Simulation summary

the gas-phase dissociative electron attachment e⁻ + Nb(NtBu)Cl → NbCl⁻ + NtBu was studied in CCSD(T)//ωB97X-D3(BJ) (remark: not checked against measurements; some of this molecule's thresholds have a large triples correction; a ground state's spin is unsure), where its thermodynamic threshold (T = 0 K) equals 4.69 eV.
The (Mg_Ga + Fe_Ga) complex in wurtzite gallium mononitride (space group P63mc, No. 186) (charge -1, spin 5/2, about Cs symmetry, nucleus: Ga with 4 N at 1.94 to 1.95 Å, 3.18 Å from the atom with the most spin) was studied in DD-PBE0 on HSE06 geometries (remark: the isotropic part lacks core polarization), where its ⁶⁹Ga isotropic hyperfine coupling equals 7.24 MHz and its ⁶⁹Ga anisotropic hyperfine parameter b (A∥ = a + 2b) equals 0.95 MHz.
Bi on Si's site next to interstitial Si in diamond cubic Si (space group Fd-3m) (net spin 0 μB at charge +1 and 1 μB at charge 0, in a metastable form at charge +1) was studied in r²SCAN (remark: it has rearranged away from the named sites; such values missed their lab check), where its spectral width of the emission at T = 0 K (e⁻ capture, initial q = +1) equals 0.05 eV and its free-to-bound emission linewidth at 0 K (hole capture in charge state 0) equals 0.04 eV.
Within PBE0-D3(BJ)/SMD//B3LYP-D4, the aqueous oxidation of the Si-Si bond of SiF3-SiH2CH3 (a cluster model of carbon-doped silicon) by HO2⁻ (stepwise oxidation mechanism, 3 additional explicit waters, etchant concentration 1 mol/L) (remark: this method missed its lab check) is found to have a free energy of the pre-reaction complex with respect to the isolated reactants at 25 °C of 20.5 kJ mol⁻¹, a G_rel of the intermediate (adduct, 25 °C, separated reactants as reference) of -40.5 kJ mol⁻¹, a Gibbs energy at 25 °C of the 2nd TS (forming bond Si–O, breaking bonds Si–Si and O–O) minus that of the separated reactants of -16.4 kJ mol⁻¹ and a Gibbs free energy change from the separated reactants to the product complex at 25 °C of -583.0 kJ mol⁻¹.
Within r²SCAN, the (Ti_Hf + S_O) complex in monoclinic hafnium(IV) oxide (defect charge 0, O site with CN = 4, host d(O–Hf) = 2.14–2.25 Å) is found to have a mean Bader charge per atom for 2 O atoms lying 3.7 Å from the defect center of -1.33 e and a Bader atomic charge at a single O site (distance to defect centre: 3.9 Å) of -1.35 e.
Within DLPNO-CCSD(T)/CBS//B3LYP-D4 plus ωB97M-V/SMD solvation, OH⁻-induced splitting of SiH2(GeH3)-GeH3 (SiGe model cluster) at its Si–Ge bond under aqueous conditions (1 extra explicit H2O, etchant concentration 1 mol/L, stepwise via adduct) (remark: this method missed its lab check; with so few waters the barrier may be far off; ωB97M-V's barriers for Ge and SiGe are far above those from measured etch rates) is found to have a Gibbs free energy barrier at 25 °C (largest rise from the reactants or any preceding minimum) of 44.6 kJ mol⁻¹ and a per-bond log10 TST rate (rate in s⁻¹) for 1 M etchant at T = 25 °C of 5.0.
La- and Cl-doped o-ZrO2 (Pca2₁), La on 3.12% of cation sites and Cl on 1.56% of anion sites (0 GPa, one Zr31LaO63Cl quasirandom supercell, spatially uniform +P to −P switching, cross-plane oxygen motion through Pbcm) was studied in r2SCAN+rVV10, where its volume per cation site (TS) equals 33.86 Å3 and its calculated Eg (at the transition state) equals 4.2 eV.
A C atom (bonded to 2 H, O and C; one of 3 alike) of intact adsorbed (3-aminopropyl)triethoxysilane on amorphous Al2O3 with a surface OH density of 7.2 nm⁻² (coverage 0.45 × 10¹⁴ cm⁻²) was studied in r2SCAN ΔSCF on r2SCAN+rVV10 geometries (remark: not checked against measurements; one small patch, and a learned potential made the glass; the surface is metastable, as it has a lower form), where its core-level C 1s binding-energy shift (relative to C bonded to 2 H, O and C in gaseous APTES) equals -0.09 eV, its initial-state part of the C 1s shift (relative to C bonded to 2 H, O and C in gaseous APTES) equals 0.57 eV and its final-state (screening) part of the C 1s shift (relative to C bonded to 2 H, O and C in gaseous APTES) equals -0.66 eV.
rock salt GaN with Ca on 4.17% of the cation sites and Sn on 4.17% of the cation sites (stress-free, one quasi-random Ga44Ca2Sn2N48 cell) was studied in r2SCAN+rVV10, where its average Bader charge of Ga equals 1.74 e, its average Bader charge of Sn equals 2.23 e, its average Bader charge of Ca equals 1.43 e and its average Bader charge of N equals -1.75 e.
Within r2SCAN on r2SCAN+rVV10 geometries, an F atom (in CF2; bonded to C; one of 2 alike) of reacted CF4 (split into CF2 (on N) and 2 × F (on Si)) on adsorbate-free β-Si3N4(0001) (coverage 0.67 × 10¹⁴ cm⁻²) (remark: the surface is metastable, as it has a lower form; other products may be lower) is found to have a net Bader charge of the fluorine atom in the ground state of -0.65 e, a Bader atomic charge q(F) in the core-hole final state, hole charge counted of 0.08 e and an adsorbate Bader electron gain in the core-hole state (overstates charge transfer) of 0.41.
Within optB88-vdW//rev-vdW-DF2, the reaction Rh(EtCp)(chd)* → Rh(cyclo[C(CHCH3)CHCHCHCH])(chd)* + H* on Rh(211) precovered with 11.2 H per nm² (1.78 nm² cell, chd: 1,3-cyclohexadiene) (remark: the same calculation in rev-vdW-DF2 missed its lab check on clean surfaces' barriers; it binds differently on the clean surface) is found to have a change in apparent activation energy relative to the clean surface, both measured from the gas phase of 0.69 eV.
Within PBEsol, structurally amorphous Ti24W36N40 (prepared by the melt-quenching technique) (remark: its elements have begun to separate, so it may depend on the cell's size; a learned potential made the glass) is found to have a density of states at the Fermi energy N(EF) of 0.45 states/(eV atom).